DFT results

## reaction Ru(CH3)Cp(CO)2* → Ru(CH2)Cp(CO)2* + H* on Ru(0001) precovered with 6.3 CH3 per nm², slab area 1.59 × 10⁻¹⁴ cm² per cell
RPBE//rev-vdW-DF2 results
remark: the barrier may be too high, as the path starts above the reactants' lowest state; the layer rearranges into a higher form than its reference, and a lower one may exist; the search may have missed a lower arrangement of the layer; any barrier to entering the layer is left out
apparent activation energy relative to the gas-phase reactant: 2.29 eV